Simulation summary

At the r2SCAN+rVV10 level, wurtzite AlN with Mg on 33.3% of the cation sites and Ta on 16.7% of the cation sites (stress-free, one quasi-random Al24Mg16Ta8N48 cell, single domain) (remark: not checked against measurements) shows an elastic tensor component C11 of 284 GPa, an elastic tensor component C12 of 132 GPa, an elastic tensor component C13 of 113 GPa, an elastic tensor component C33 of 141 GPa and an elastic tensor component C44 of 96 GPa.